Computed values

Task: estimate the r²SCAN result for a (100)-oriented surface of magnesium nickel oxide (Mg<sub>3</sub>NiO<sub>4</sub>) (Pm-3m).
Answer: specific surface energy 1.1 J m-2

Task: estimate the r2SCAN+rVV10 result for a CuLaTeSe(111) slab (P2<sub>1</sub>/c).
Answer: specific surface energy 0.7 J m-2

Task: estimate the RPBE result for a (11-20)-oriented surface of palladium bismuth telluride (Pd<sub>2</sub>BiTe) (P-6m2).
Answer: specific surface energy 0.4 J m-2

Q: What does r2SCAN+rVV10 give for the (32-3) surface of MoIn3Al8Sb12 (P1)?
A: The specific surface energy is 0.7 J m-2.

Q: What does r²SCAN give for a tetragonal RuTa(101) slab?
A: The specific surface energy is 2.1 J m-2.

Task: estimate the r2SCAN+rVV10 result for a ScSbTe<sub>3</sub>(01-18) slab (R3m).
Answer: specific surface energy 0.5 J m-2

Task: estimate the r²SCAN result for the (11-20) surface of Ba7CaPt8Te8O48 (P312).
Answer: specific surface energy 1.7 J m-2

Q: What does r²SCAN give for a trigonal bismuth trifluoride(0001) slab?
A: The specific surface energy is 0.4 J m-2.

Q: What does r2SCAN+rVV10 give for a (001)-oriented surface of scandium tin oxide (Sc<sub>2</sub>Sn<sub>2</sub>O<sub>7</sub>) (P2<sub>1</sub>/m)?
A: The specific surface energy is 0.7 J m-2.

Task: estimate the r²SCAN result for the (110) surface of Sm5Zn4In (P4/mmm).
Answer: specific surface energy 1.0 J m-2

Task: estimate the r²SCAN result for a (201)-oriented surface of Hf<sub>2</sub>Be<sub>2</sub>Tl intermetallic (P4/mbm).
Answer: specific surface energy 2.0 J m-2

Task: estimate the r²SCAN result for a (001)-oriented surface of zinc tungsten technetium nitride (Zn<sub>17</sub>W<sub>18</sub>TcN<sub>36</sub>) (Cm) (remark: perhaps lowered by a distortion).
Answer: specific surface energy 1.7 J m-2

Q: What does r²SCAN give for a (100)-oriented surface of Fe<sub>5</sub>Ni<sub>7</sub> intermetallic (P4/mmm)?
A: The specific surface energy is 2.6 J m-2.

Q: What does RPBE give for a (10-14)-oriented surface of lead tin selenide (PbSnSe<sub>2</sub>) (R-3m)?
A: The specific surface energy is 0.1 J m-2.

Q: What does r2SCAN+rVV10 give for a (130)-oriented surface of Ba<sub>2</sub>Ag<sub>5</sub>Sn<sub>3</sub> intermetallic (Ibam)?
A: The specific surface energy is 0.8 J m-2.

Q: What does r2SCAN+rVV10 give for a TaXe<sub>8</sub>I<sub>7</sub>F<sub>56</sub>(110) slab (I4)?
A: The specific surface energy is 0.2 J m-2.